Computed values

intermetallic Zr₄Rh₄In₃Ga (space group Imm2, #44) | LDA (remark: doubtful: it includes the strain energy of another functional's geometry) | mixing enthalpy with respect to P6̄m2 ZrRhGa and P6̄m2 ZrRhIn: 9.510 meV atom⁻¹